Computed values

Calculations on substitutional C on the Si site near the SiO₂/4H-SiC(112̄0) interface (2.1 Å deep in the a-SiO₂ layer measured from interface 2, bonded to 4 O) with TASK (remark: one site in one model; the same calculation in HSE06 missed its lab check) yield an Et − Ev (+1/0), 4H-SiC of 1.17 eV.